{"compound": "gaseous IrBr(CO)", "system": "name: bromo(carbonyl)iridium", "method": "ωB97X-D3(BJ)", "Ir–Br separation [angstrom]": 2.412, "Ir–C separation [angstrom]": 1.877, "angle between the Ir–Br and Ir–C bonds [deg]": 180}
{"compound": "gaseous IrBr(CO)⁺", "system": "doublet, cation of: bromo(carbonyl)iridium", "method": "ωB97X-D3(BJ)", "Ir–Br separation [angstrom]": 2.255, "Ir–C separation [angstrom]": 1.831, "angle between the Ir–Br and Ir–C bonds [deg]": 95}
{"compound": "gaseous IrBr(CO)⁻", "system": "doublet, anion of: bromo(carbonyl)iridium", "method": "ωB97X-D3(BJ)", "Ir–Br separation [angstrom]": 2.468, "Ir–C separation [angstrom]": 1.794, "angle between the Ir–Br and Ir–C bonds [deg]": 180}
{"compound": "gaseous IrBr2⁻", "system": "triplet, anion of: iridium dibromide", "method": "ωB97X-D3(BJ)", "distance between the central Ir atom and a coordinating Br atom [angstrom]": 2.403, "angle between two Ir–Br bonds [deg]": 180}